At the r²SCAN+rVV10 level, TiV3C3 (space group No. 160) (+3% biaxial strain parallel to (0001), zero out-of-plane strain) shows a N(E) within ~0.2 eV of EF of 0.689 states/eV per atom. At the PBEsol level, Cr3Fe (space group Cmcm) (-1.6% biaxial strain in the (001) plane) (remark: doubtful: the cells may be in different spin or electronic states, so their differences needn't come from the stated change) shows a N(E) within ~0.2 eV of EF of 1.161 states/eV per atom. At the HSE12s level, MgIr2Sn2 (space group No. 129) (remark: doubtful) shows a N(E) within ~0.2 eV of EF of 0.270 states/eV per atom. According to SCAN+rVV10, In2HgTe2 (space group No. 11) has a N(E) within ~0.2 eV of EF of 0.358 states/eV per atom.